Task: estimate the DFT-HSE06 result for CSi2Sn9 (space group P3m1).
Answer: calculated band gap 0.00 eV

Task: estimate the DFT-HSE06 result for Ge4Si3Sn5 (space group P3m1).
Answer: calculated band gap 0.00 eV

Task: estimate the DFT (LDA) result for C10H6Tl2F4N4 (space group C2/m).
Answer: calculated band gap 1.76 eV

Q: What does DD-RSH-CAM give for Cl4Sb4Se3Te (space group P3m1) (biaxially strained by -0.8% in the (0001) plane) (remark: doubtful: the k-points may have missed a band edge, or a crossing of bands)?
A: The calculated band gap is 1.85 eV.